DFT results

Rh2O3(II)-type ferric oxide, (100) biaxial strain, ε = -1.5%; r²SCAN; lattice constant a 7.589 Å; unit-cell edge length b 5.026 Å; lattice constant c 5.177 Å; calculated density 5.372 g/cm^3; average nearest-neighbor distance ⟨d_NN⟩ 1.962 Å; shortest Fe–neighbor distance in the first coordination shell 1.961 Å [observed: unstrained Fe2O3 (rhombohedral, R-3c): density = 5.2749 g/cm³ (300 K)]
BaBiSe2F (P4/nmm); HSE; lattice constant a 4.254 Å; lattice constant c 15.01 Å; calculated density 6.400 g/cm^3; average nearest-neighbor distance ⟨d_NN⟩ 2.705 Å
CaAgTeI (R-3m); HSE06+D3; lattice constant a 4.555 Å; lattice constant c 43.90 Å; calculated density 5.084 g/cm^3; average nearest-neighbor distance ⟨d_NN⟩ 2.996 Å
CH4N2Se (Pmc21), under an applied pressure of 2 GPa; HSE06+D3; lattice constant a 8.415 Å; calculated density 2.465 g/cm^3; average nearest-neighbor distance ⟨d_NN⟩ 1.159 Å; shortest Se–neighbor distance in the first coordination shell 1.858 Å; first-shell Se bond distance (max.) 1.861 Å; ΔV/V_0 -13.88 %
Co3AgAl4 (P4/mmm); r²SCAN; lattice constant a 2.810 Å; lattice constant c 12.67 Å; calculated density 6.519 g/cm^3; average nearest-neighbor distance ⟨d_NN⟩ 2.485 Å; shortest Co–neighbor distance in the first coordination shell 2.434 Å; first-shell Co bond distance (max.) 2.461 Å
Rb3NiO2 (P42/mnm), +2.25% uniaxial strain along [110]; r²SCAN; lattice constant a 6.357 Å; lattice constant c 7.201 Å; calculated density 3.963 g/cm^3; average nearest-neighbor distance ⟨d_NN⟩ 2.303 Å; shortest O–neighbor distance in the first coordination shell 1.752 Å; first-shell O bond distance (max.) 1.765 Å
Pb5S2SeTe2 (I4mm), (110) biaxial strain, ε = +2.4%; r²SCAN; lattice constant a 4.460 Å; lattice constant c 32.74 Å; calculated density 7.318 g/cm^3; average nearest-neighbor distance ⟨d_NN⟩ 2.932 Å; shortest Se–neighbor distance in the first coordination shell 2.847 Å; first-shell Se bond distance (max.) 3.204 Å
Ru5Rh (C2/m); r²SCAN; lattice constant a 9.739 Å; unit-cell edge length b 2.702 Å; lattice constant c 12.69 Å; calculated density 12.45 g/cm^3; average nearest-neighbor distance ⟨d_NN⟩ 2.627 Å; conventional unit-cell parameter β 103.6 deg
KNiO6I (P312), +1.2% uniaxial strain along [0001]; HSE; lattice constant a 4.929 Å; lattice constant c 6.193 Å; calculated density 4.086 g/cm^3; average nearest-neighbor distance ⟨d_NN⟩ 1.964 Å; shortest O–neighbor distance in the first coordination shell 1.863 Å; first-shell O bond distance (max.) 1.871 Å
BaYCuNiO5 (P4mm); r²SCAN; lattice constant a 3.845 Å; lattice constant c 7.405 Å; calculated density 6.500 g/cm^3; average nearest-neighbor distance ⟨d_NN⟩ 2.065 Å
Cs2RbFe2F7 (I4/mmm); PBE+U; lattice constant a 4.361 Å; lattice constant c 22.97 Å
In3GaSe3S (Cm), (100) biaxial strain, ε = +2%; HSE06+D3; lattice constant a 16.79 Å; unit-cell edge length b 3.992 Å; lattice constant c 6.931 Å; calculated density 4.927 g/cm^3; average nearest-neighbor distance ⟨d_NN⟩ 2.546 Å; shortest Se–neighbor distance in the first coordination shell 2.478 Å
MoWGe2Si2 (C2/m), under an applied pressure of 2.5 GPa; r²SCAN; lattice constant a 8.590 Å; unit-cell edge length b 3.255 Å; lattice constant c 6.510 Å; calculated density 9.477 g/cm^3; average nearest-neighbor distance ⟨d_NN⟩ 2.620 Å; average Mo-site bond length (10 nearest neighbors) 2.662 Å
W2MoVTe8 (P3m1), (0001) biaxial strain, ε = -1.5%; r2SCAN+rVV10; lattice constant a 3.507 Å; lattice constant c 28.56 Å; calculated density 8.383 g/cm^3; average nearest-neighbor distance ⟨d_NN⟩ 2.710 Å; shortest Mo–neighbor distance in the first coordination shell 2.716 Å; first-shell Mo bond distance (max.) 2.717 Å
lanthanum tantalate (I41/a), under an applied pressure of 20 GPa; r²SCAN; lattice constant a 5.236 Å; lattice constant c 10.79 Å; calculated density 8.616 g/cm^3; average nearest-neighbor distance ⟨d_NN⟩ 1.956 Å
TaPt2S2Se4 (P3m1), uniaxial [11-20] strain of +2%; r2SCAN+D3(BJ); lattice constant a 3.594 Å; lattice constant c 16.93 Å; calculated density 8.236 g/cm^3; average nearest-neighbor distance ⟨d_NN⟩ 2.483 Å; shortest Pt–neighbor distance in the first coordination shell 2.404 Å; first-shell Pt bond distance (max.) 2.496 Å